Simulation summary

With r2SCAN, we obtain for hcp ruthenium a density ρ of 12.44 g/cm^3, a signed distance to the hull of all other phases (positive above) of 1 meV/atom, a cohesive energy of the solid of 6.30 eV atom⁻¹ and a D(EF) of 0.77 per eV per atom. As measured, Ru (P63/mmc) has a density of 12.1 g/cm³ (hcp, 298 K) and a cohesive energy of 6.74 eV per atom (0 K).